- OH-terminated amorphous SiO$_2$ (4.1 OH nm⁻²), reaction MoF6 → MoF5* + F* at a full inhibitor layer of trimethoxy(propyl)silane (bound by Si(nPr)(OMe)3 + H* → SiC5H13O2* + CH4O; 2.8 per nm²), 1.45 nm² supercell, gas pressure 10 Pa: transition-state theory on optB88-vdW//r²SCAN+rVV10 (remark: not checked against measurements; an inhibitor lifts off the surface, over an unknown barrier; an unconfirmed saddle; includes a rearrangement of the surface; one patch of a glass that a learned potential made; the product can fall back, so it assumes a further step that takes 1 s; the slab has a lower form; with estimated vibrations) base-10 logarithm of the per-site net rate in s⁻¹ at 250 °C, assuming no competing reactions -14.3, base-10 logarithm of the per-site net rate in s⁻¹ at 400 °C, assuming no competing reactions -13.9, base-10 logarithm of the per-site net rate in s⁻¹ at 550 °C, assuming no competing reactions -13.5
- (001) face of silicon (2×1 structure, rest of the surface covered with H), band of the bend of SiH bonded to three Si (4 modes per cell) at the reacting site after the step Cl* + H* → HCl(g) (with one atom from each of two neighbouring top atoms that aren't dimerised (SiH-Cl and SiH-H); each site atom also has an outer H), in-plane cell area of 2.4 nm²: rev-vdW-DF2 (remark: the product may have lower forms) intensity-weighted ⟨ν̃_harm⟩ 599 cm-1
- amorphous InGaZnO4 of low density (5.53 g/cm³), O atom (bonded to 2 In and 1 Ga at 1.92 to 2.14 Å), defect-free, quenched sample 4: HSE06 on r²SCAN geometries (remark: such values missed their lab check; a learned potential made the glass) NQCC C_Q for ¹⁷O 5.06 MHz
- HfZrO4 (Pc), C on O's site next to F on O's site, polar orthorhombic phase, Hf and Zr in alternate (001) planes, charge -3, on the O site with 2 Hf at 2.12 to 2.24 Å and 2 Zr at 2.15 to 2.26 Å and the O site with 2 Hf at 2.04 to 2.13 Å and 1 Zr at 2.17 Å: r²SCAN atoms-in-molecules (AIM) charge of one zirconium atom 4.0 Å from the defect's center 2.33 e, atoms-in-molecules (AIM) charge of one oxygen atom 4.0 Å from the defect's center -1.35 e, atoms-in-molecules (AIM) charge of one oxygen atom 4.1 Å from the defect's center -1.34 e, atoms-in-molecules (AIM) charge of one oxygen atom 4.2 Å from the defect's center -1.32 e, atoms-in-molecules (AIM) charge of one oxygen atom 4.3 Å from the defect's center -1.35 e, atoms-in-molecules (AIM) charge of one hafnium atom 5.1 Å from the defect's center 2.41 e
- zinc-doped ZrO$_2$ in the polar Pca2_1 phase, Zn on 6.25% of cation sites with compensating V_O on 3.12% of O sites, at zero stress, one Zr$_{30}$Zn$_2$O$_{62}$ SQS realization, spatially uniform switching, roles of polar and spacer layers exchanged: r²SCAN (remark: the same calculation in r2SCAN+rVV10 missed its lab check; real films switch at far lower fields) intrinsic E$_c$ from the steepest slope of the path (forward) 5.5 MV/cm, backward-switching intrinsic E$_c$, from the steepest gradient of the energy–polarization path 1.9 MV/cm
- a free-standing (100) film of 6 cation layers cut from cubic (Fm-3m) ZrO2, bare, held to its symmetry: HSE06 on r²SCAN+rVV10 geometries (remark: not checked against measurements; keeps its phase only while its symmetry is held) γ$_{surf}$ (mean of both faces) 2.27 J m⁻², ΔE vs. bulk monoclinic (P21/c) 780.6 meV per cation, absolute electrostatic potential energy difference between the vacuum regions on either side of the slab 0.00 eV
- an isolated pair of neutral B and Ga atoms, lowest electronic state found: scalar-relativistic r²SCAN HOMO eigenvalue at an interatomic distance of 0.35 Å -7.81 eV, HOMO eigenvalue at an interatomic distance of 0.4 Å -7.67 eV, HOMO eigenvalue at an interatomic distance of 0.45 Å -7.36 eV, HOMO eigenvalue at an interatomic distance of 0.5 Å -6.90 eV, HOMO eigenvalue at an interatomic distance of 0.6 Å -6.10 eV, HOMO eigenvalue at an interatomic distance of 0.7 Å -6.04 eV
- wurtzite CdSe (P63mc), C on Cd's site, with the pure elements as reservoirs: rev-vdW-DF2 with HSE06 band edges (remark: not checked against measurements) E$_{form}$ (E$_F$ at midgap) 5.37 eV, favoured charge state with the Fermi energy at the middle of the band gap 2 e
- Cu(111) (clean surface), reaction RuO4 → RuO3* + O*, 0.88 nm² supercell, gas pressure 10 Pa: transition-state theory on r²SCAN+rVV10 (remark: this method missed its lab check on sticking probabilities; a higher saddle may lie on the way) Arrhenius E$_a$ of the reaction from the adsorbed state at 250 °C 0.80 eV, log10 of the prefactor of the reaction from the adsorbed state in s⁻¹ at 250 °C 13.0, log10 of the rate constant from the adsorbed state in s⁻¹ at 250 °C 5.3, decadic logarithm of the reverse reaction rate constant, k in s⁻¹, at 250 °C 7.7, log₁₀ of the forward reaction rate per surface site (s⁻¹) at 250 °C, back reaction ignored 4.2
- TiSi$_2$ (Fddd, No. 70), Ni diffusion by exchange with a vacancy, substituting for Si, as a complex with a vacant Si site, axes ordered a < b < c: optB86b-vdW on r²SCAN geometries (remark: not checked against measurements) binding energy of the solute–vacancy pair (positive values mean binding) 0.39 eV
- the gas-phase ion-pair formation e⁻ + SiMe3(OH) → SiMe2(OH)⁺ + CH3⁻ + e⁻: B2GP-PLYP-D3(BJ)//ωB97X-D3(BJ) (remark: not checked against measurements) thermodynamic threshold energy at 0 K 10.05 eV
- gaseous BCl2(NMe2), name: dichloro(dimethylamino)borane: ωB97M-V//ωB97X-D3(BJ) (remark: the ion is at best metastable) B 2p AO contribution to the excess-electron MO (optimized anion) 38 %, B 2s AO contribution to the excess-electron MO (optimized anion) 16 %, Cl 3p AO contribution to the excess-electron MO (optimized anion) 13 %, N 2p AO contribution to the excess-electron MO (optimized anion) 10 %, excess-electron orbital weight outside the occupied free-atom shells (relaxed anion) 17 %, RMS radius of the excess-electron orbital in the relaxed anion 2.2 Å
- rutile TiO$_2$ supercell (8 formula units) containing 1 oxygen vacancy and 2 Al substituting for Ti, most stable candidate in the search, +1% biaxially strained (110) layer with Cm symmetry, rutile prototype axes with b ≥ a: PBEsol on r²SCAN+rVV10 geometries (remark: not checked against measurements) average oxygen Born charge along a -2.56 e, average Born effective charge of O along the b axis -2.56 e, Born effective charge along c averaged over all O ions -3.02 e
- a-InGaZnO (In:Ga:Zn = 3:1:2), Zn atom (bonded to 4 O; 3.42 Å from the defect) at an O vacancy (charge +2; the missing O was bonded to 3 In and 1 Zn; nearest metals In at 2.4 Å, In at 2.4 Å, In at 2.4 Å, Zn at 2.9 Å and In at 3.2 Å): r²SCAN (remark: such values missed their lab check; a learned potential made the glass) ⁶⁷Zn quadrupole coupling C_Q (eQV_zz/h) 33.6 MHz, EFG asymmetry parameter η 0.56
- H_i in a-In-Ga-Sn-O (In:Ga:Sn = 4:1:1), 155-atom cell, configuration 1, Fermi energy at the conduction band edge, ½H$_2$ reference: DD-PBE0 (remark: a learned potential made the glass; the activation energy is too high, to judge by measurements) formation plus migration energy for long-range diffusion, from the lowest-energy site, charge state +1 0.27 eV
- gas-phase dissociation LaH(NHMe)2 → LaH(NHMe) + NHMe: ωB97M-V//ωB97X-D3(BJ) (remark: not checked against measurements) BDE(0 K) 3.85 eV
- a-InGaZnO (In:Ga:Zn = 2:1:1), Ga atom (bonded to 4 O; 3.83 Å from the defect) at an O vacancy holding one H (charge +1; as H on metal; the missing O was bonded to 2 In and 2 Zn; nearest metals Zn at 2.0 Å, In at 2.2 Å, In at 2.2 Å, Zn at 2.5 Å and Zn at 3.5 Å): HSE06 on r²SCAN geometries (remark: such values missed their lab check; a learned potential made the glass) ⁷¹Ga NMR quadrupolar coupling parameter C_Q -20.5 MHz
- Pt_5 on 2D hexagonal BN (monolayer), lowest-energy geometry found, no chemical reaction with the support: rev-vdW-DF2 (remark: the same calculation in r2SCAN+rVV10 missed its lab check) island binding energy per atom with respect to well-separated adatoms (> 0 if bound) 1.75 eV, reaction energy for cluster(N) → cluster(N−1) + isolated adatom, all adsorbed 2.30 eV, E/atom above the bulk metal 2.35 eV, E$_{frag}$ (3 + 2 atoms, fragments adsorbed) 3.30 eV
- amorphous oxide of Ga and Zn in the atomic ratio 2:1, O atom (bonded to 3 Ga at 1.86 to 1.92 Å) (the highest in coupling of 3 such), quenched, defect-free, sample ID 1: LAK on r²SCAN geometries (remark: such values missed their lab check; a learned potential made the glass) NQCC C_Q for ¹⁷O 5.92 MHz
- gas-phase dissociative ionization e⁻ + SiMe2(OEt) → SiMe(OEt)⁺ + CH3 + 2 e⁻: r²SCAN-D4//ωB97X-D3(BJ) (remark: not checked against measurements) thermodynamic threshold energy at 0 K 9.83 eV
- dissociative electron capture by gaseous TaF$_2$(OH) to give TaF(OH) + F⁻: CCSD(T)//ωB97X-D3(BJ) (remark: not checked against measurements; a ground state's spin is unsure) thermodynamic threshold energy at 0 K 3.32 eV
- gas-phase abstraction Al(CH3CH(CH3)O)(CH3)2 + CH3 → Al(CH3CH(CH2)O)(CH3)2 + CH4: ωB97M-V//ωB97X-D3(BJ) Eckart tunneling coefficient of the highest-lying transition state at 100 °C 13, Eckart tunneling coefficient of the highest-lying transition state at 200 °C 4.4, Eckart tunneling coefficient of the highest-lying transition state at 300 °C 2.7, Eckart tunneling coefficient of the highest-lying transition state at 400 °C 2
- (110) surface of germanium with every outermost atom terminated by a single hydrogen atom, etch step (*Ge)(*GeH)2GeH + NH3(g) → (*Ge)(*GeH)GeH(NH2) + *GeH2 (NH3 breaking the Ge-Ge chain bond), simulation cell of 1.36 nm²: HSE06-D3(BJ)//r²SCAN+rVV10 with a ωB97M-V cluster correction (remark: r2SCAN+rVV10 missed its lab check on barriers) E$_a$ (from the adsorbed state) 2.05 eV, relative TS energy (separated reactants = 0) 1.88 eV, reverse barrier 0.72 eV, overall forward barrier (maximum energy rise between any two states in reaction order) 2.05 eV
- reaction Al(CH3)3F* → Al(CH3)3* + F* on Al-terminated RuAl(100) precovered with 16.7 F per nm², in-plane cell area 1.07 nm²: optB88-vdW//rev-vdW-DF2 (remark: the same calculation in rev-vdW-DF2 missed its lab check on clean surfaces' barriers; the barrier may be far too high, as the path may not begin at the reactant's lowest pose; the saddle has no imaginary mode on a rigid slab; the surface itself rearranges; the layer rearranges into a higher form than its reference, and a lower one may exist; the search may have missed a lower arrangement of the layer; it binds differently on the clean surface) TS energy shift, covered minus clean surface, gas-referenced 2.57 eV
- Si–N bond cleavage in Si(NH$_2$)$_2$F-NHSiH$_3$ (a silicon nitride cluster model) by HF$_2$⁻ with NH$_4$⁺ in aqueous solution, associative route in 1 M pre-associated etchant with 3 extra explicit solvent waters: LC-ωPBE-D3(BJ)/SMD//B3LYP-D4 (remark: this method missed its lab check) ΔG(INT3, adduct) vs. separated reactants at 25 °C -69.1 kJ mol⁻¹, free energy of the H-transfer transition state TS4 relative to the isolated reactants at 25 °C -21.2 kJ mol⁻¹, ΔG(INT4) vs. separated reactants (adduct, 25 °C) -25.2 kJ mol⁻¹, ΔG (separated reactants → TS5, H transfer, T = 25 °C) -20.1 kJ mol⁻¹, ΔG for forming the fifth intermediate, an adduct, from the separate reactants at 25 °C -37.4 kJ mol⁻¹, Gibbs energy of the sixth activated complex (Si-N cleavage) minus the summed Gibbs energies of the isolated reactants at 25 °C -7.7 kJ mol⁻¹
- gas-phase reaction ZnH(SiH3) → Zn + SiH4: CCSD(T)//PBE0-D3(BJ) (remark: not checked against measurements) Δ‡H at 298 K (one step) 274.3 kJ mol⁻¹
- Al(C$_2$H$_5$)$_3$ on Al-terminated Al$_3$Ta(110): r²SCAN+rVV10//rev-vdW-DF2 (remark: the same calculation in rev-vdW-DF2 missed its lab check on binding energies; some starts fell apart, so it may be short-lived) harmonic free energy of adsorption at 10 Pa and 200 °C -0.13 eV, harmonic free energy of adsorption at 10 Pa and 300 °C 0.17 eV, harmonic free energy of adsorption at 10 Pa and 400 °C 0.47 eV
- (Ca, Ta)-codoped w-AlN with Ca on 16.7% and Ta on 8.33% of cation sites, zero stress, one Al$_{36}$Ca$_8$Ta$_4$N$_{48}$ special quasirandom structure (SQS): r²SCAN+rVV10 v$_L$ along c at constant D 8.33 km/s
- Os$_2$Al$_3$ (I4/mmm, No. 139), antisite mixing between the sublattices, long-range order parameter 0.00, where 1 is ordered and 0 random, begun with parallel moments: PBEsol (remark: the lattice partly rebuilt itself on relaxing; a cell changed shape, which a film might not allow) atomic RMSD from ideal lattice sites 0.49 Å, largest principal strain against the perfect crystal at equal volume (in any cell, uncertain by up to 2 points) 8.3 %
- dissociative electron capture by gaseous ZnHI to give ZnI + H⁻: CCSD(T)//ωB97X-D3(BJ) (remark: not checked against measurements) thermodynamic threshold energy at 0 K 2.55 eV
- Si:ZrO$_2$ (monoclinic P21/c, 12.5% cation substitution, dopants clustered on adjacent sites), Zr$_{28}$Si$_4$O$_{64}$ cell at its equilibrium lattice parameters: LDA (remark: not checked against measurements; the monoclinic phase is strongly distorted) short lattice constant of the pseudocubic cell 5.048 Å, intermediate axis length of the pseudocubic unit cell 5.061 Å, longest edge of the pseudocubic cell 5.312 Å
- amorphous oxide of Ga and Zn in the atomic ratio 1:5, O atom (neighbours Ga at 1.85 Å (which has 4 O), Zn at 1.91 Å (4 O), Zn at 1.98 Å (3 O); 2.44 Å from the defect) at an O vacancy (charge 0; the missing O was bonded to 1 Ga and 3 Zn; nearest metals Zn at 1.3 Å, Zn at 1.6 Å, Zn at 1.8 Å, Ga at 2.3 Å and Zn at 3.3 Å): HSE06 ΔSCF on r²SCAN geometries (remark: not checked against measurements; a learned potential made the glass) O 1s core-level shift (CLS) from the mean O binding energy in the pristine film -0.33 eV